crystal; space group; method; result
TiFePt6; P4/mmm; r2SCAN + SOC; anisotropy energy E_ani 0.29 meV per magnetic atom
Na2FeInO4; P2/m; r2SCAN + SOC; anisotropy energy E_ani 0.098 meV per magnetic atom
La2TiPd3Sb4; P-4m2; r2SCAN + SOC; anisotropy energy E_ani -0.45 meV per magnetic atom
MnIrPt6; C2/m; r2SCAN + SOC; anisotropy energy E_ani 2.8 meV per magnetic atom
MnCrAsO6; P42nm; r2SCAN + SOC; anisotropy energy E_ani -0.058 meV per magnetic atom
CrGaAl; P42/mmc; r2SCAN + SOC; anisotropy energy E_ani -0.071 meV per magnetic atom
Hf5Fe3; P4/mmm; r2SCAN + SOC; "anisotropy energy E_ani 1.9 meV per magnetic atom; magnetic anisotropy field HK 51 T"
LiVCl3; C2/m; r2SCAN + SOC; anisotropy energy E_ani 0.018 meV per magnetic atom